Ba4Al6O12Te [#217] by mBJ (remark: doubtful) → direction-averaged hole mass mh (harmonic mean) 3.617 m0
MgAgCl3 [#11] by AK13 (remark: doubtful) → direction-averaged hole mass mh (harmonic mean) 3.601 m0
V2WO8 [Cmm2], +0.5% biaxial strain in the (001) plane by DFT-PBEsol → direction-averaged hole mass mh (harmonic mean) 1.884 m0, energy relative to the unstrained structure 0.696 meV per atom, average in-plane stress (tensile positive) 2.020 GPa
C2H6Br5SeTa [Cmc21] by mBEEF → direction-averaged hole mass mh (harmonic mean) 2.430 m0
HfZr2S5Te [#1] by rev-vdW-DF2 → direction-averaged hole mass mh (harmonic mean) 0.401 m0
ordered Al2Te1.5Se1.5 [#8] by DFT-r2SCAN → direction-averaged hole mass mh (harmonic mean) 0.605 m0
Ag2AlGaTe4 [#7] by DFT-r2SCAN → direction-averaged hole mass mh (harmonic mean) 0.235 m0
La5KS8 [I-4] by DFT-PBEsol (remark: doubtful) → direction-averaged hole mass mh (harmonic mean) 0.768 m0
NaRhS2 [#166] by HLE17 → direction-averaged hole mass mh (harmonic mean) 1.687 m0
PdS2Br6 [#2], external pressure of 8 GPa by rev-vdW-DF2 (remark: doubtful) → direction-averaged hole mass mh (harmonic mean) 0.610 m0
Al3NO7 [R3m] by DFT-HSE06 (remark: doubtful) → direction-averaged hole mass mh (harmonic mean) 2.999 m0
Na4ZnBi2 [#166] by DFT-r2SCAN → direction-averaged hole mass mh (harmonic mean) 0.480 m0